Calculated properties

Task: estimate the r²SCAN result for scandium-doped tetragonal Hf0.25Zr0.75O2 (space group P42/nmc) with Sc on 6.25% of its cation sites and compensating vacancies on 1.56% of its O sites (unstressed, disorder represented by a single Zr23Hf7Sc2O63 quasirandom cell) (remark: the same calculation in r2SCAN+rVV10 missed its lab check).
Answer: energy relative to the polar orthorhombic Pca2_1 phase 25.1 meV per formula unit

Task: estimate the HSE06 on r²SCAN+rVV10 geometries result for co-substituted orthorhombic Hf0.5Zr0.5O2 (space group Pbcn, No. 60) with 6.25% Al occupancy of the cation sites and 3.12% H occupancy of the anion sites (unstressed, disorder represented by a single Hf15Zr15Al2O62H2 quasirandom cell) (remark: not checked against measurements).
Answer: energy relative to the polar orthorhombic Pca2_1 phase 18.1 meV per formula unit

Q: What does r²SCAN+rVV10 give for tetragonal (P42/nmc) HfO2 with Sc on 3.12% of the cation sites and H on 1.56% of the anion sites (stress-free, one quasi-random Hf31ScO63H cell) (remark: this method missed its lab check)?
A: The energy relative to the polar orthorhombic Pca2_1 phase is 77.9 meV per formula unit.

Q: What does r²SCAN+rVV10 give for ZrO2 in its antipolar Pbca polymorph with 12.5% of the cation sites occupied by Al, 3.12% O vacancies for compensation and a layered dopant arrangement filling adjacent cation planes in turn normal to the polar phase's b direction (σ = 0, Zr28Al4O62 supercell) (remark: not checked against measurements; the polar phase is strongly distorted)?
A: The energy relative to the polar orthorhombic Pca2_1 phase is 17.4 meV per formula unit.

Task: estimate the r²SCAN+rVV10 result for P21/c Hf0.5Zr0.5O2 with C substituting on 3.12% of anion sites, charge-balanced by O vacancies at 3.12% site concentration (unstressed, disorder represented by a single Hf16Zr16C2O60 quasirandom cell) (remark: not checked against measurements).
Answer: energy relative to the polar orthorhombic Pca2_1 phase -33.0 meV per formula unit

Q: What does LDA give for holmium-doped tetragonal ZrO2 (space group P42/nmc) with Ho on 12.5% of its cation sites and compensating vacancies on 3.12% of its O sites (unstressed, disorder represented by a single Zr28Ho4O62 quasirandom cell) (remark: the same calculation in r2SCAN+rVV10 missed its lab check; a more distorted form of the stress-free polar phase is lower)?
A: The energy relative to the polar orthorhombic Pca2_1 phase is -71.9 meV per formula unit.

Task: estimate the HSE06 on r²SCAN+rVV10 geometries result for the nonpolar orthorhombic Pbcn polymorph of Hf0.25Zr0.75O2 at an Ti cation fraction of 3.12% (unstressed, disorder represented by a single Zr24Hf7TiO64 quasirandom cell) (remark: not checked against measurements).
Answer: energy relative to the polar orthorhombic Pca2_1 phase 23.3 meV per formula unit

Q: What does r²SCAN give for tetragonal (P42/nmc) ZrO2 with V on 6.25% of the cation sites and N on 3.12% of the anion sites (stress-free, one quasi-random Zr30V2O62N2 cell) (remark: the same calculation in r2SCAN+rVV10 missed its lab check)?
A: The energy relative to the polar orthorhombic Pca2_1 phase is 5.7 meV per formula unit.